DFT results

Calculations on Hhfac adsorbed on Rh(211) (Hhfac: hexafluoroacetylacetone (enol)) with optB88-vdW//rev-vdW-DF2 (remark: the same calculation in rev-vdW-DF2 missed its lab check) yield an E_ad (negative = bound) of -2.24 eV and an energy of formation from H2O(g), CH4(g), HF(g) and H2(g) of 7.30 eV.

With RPBE//rev-vdW-DF2, we obtain for Cu(hfac)(vtms) adsorbed on Al-terminated θ-CuAl2(001) precovered with 5.5 CH3 per nm² (1.83 nm² cell, hfac: hexafluoroacetylacetonate, vtms: vinyltrimethylsilane, SiC5H12) (remark: the same calculation in rev-vdW-DF2 missed its lab check on clean surfaces; the surface itself rearranges; the layer rearranges into a higher form than its reference, and a lower one may exist; it may split as it lands) an E_ad (negative = bound) of 1.43 eV and a ΔE_ads relative to the clean surface (positive = weaker adsorption) of 2.67 eV.

With RPBE-D3//r²SCAN+rVV10, we obtain for VO(OiPr)3 adsorbed on α-cristobalite SiO2(101) with 4.9 single silanols per nm² (molecular adsorbate, areal density 0.61 nm⁻²) (remark: the same calculation in r2SCAN+rVV10 missed its lab check) an energy of adsorption, negative when adsorption is favorable of -1.24 eV.

With r²SCAN+rVV10//rev-vdW-DF2, we obtain for cyclo-[C(C(CH2)(CH3))CHCHC(CH3)CHCH] on Ru(0001) (remark: the same calculation in rev-vdW-DF2 missed its lab check) an E_ad (negative = bound) of -4.58 eV and a ΔE_form (ref. CH4(g) and H2(g)) of 6.75 eV.

With RPBE-D3//r²SCAN+rVV10, we obtain for TaCl5 on the (0001) face of hydroxylated hexagonal La2O3 with 10.0 OH/nm² (molecular adsorbate, areal density 0.83 nm⁻²) (remark: not checked against measurements; one of several forms of this termination; the surface is metastable, as it has a lower form; a bond of the surface opens) an energy of adsorption, negative when adsorption is favorable of -3.55 eV.

With optB88-vdW//rev-vdW-DF2, we obtain for AlH2(N(CH3)2) adsorbed on Al-terminated RuAl(100) (remark: the same calculation in rev-vdW-DF2 missed its lab check) an E_ad (negative = bound) of -2.72 eV and a formation energy w.r.t. Al(s) + CH4(g) + NH3(g) + H2(g) of -0.57 eV.

With ωB97M-V//r²SCAN+rVV10, we obtain for TiCl4/α-Al2O3(1-102) (clean surface) (molecular adsorbate, areal density 0.82 nm⁻²) (remark: not checked against measurements) an energy of adsorption, negative when adsorption is favorable of -3.10 eV.

With rev-vdW-DF2, we obtain for CH3OH adsorbed on Mo(110) (remark: this method missed its lab check) an E_ad (negative = bound) of -0.84 eV and a ΔE_form with CH4, H2O and H2 gases as the energy reference of 0.33 eV.